DFT results

Compound  Theory  Remark  Distance to the nearest Re atom (at the easiest hop's saddle) [Å]  Height above the clean surface's outermost atom (at the easiest hop's saddle) [Å]  Bader charge (at the easiest hop's saddle) [e]  Magnitude of its Hirshfeld spin moment (at the easiest hop's saddle) [μB]
Co on Ru(0001)-supported pseudomorphic bilayer Re (one adatom)  r2SCAN+rVV10  the added element's arrangement is assumed  2.42  1.98  0.15  2.10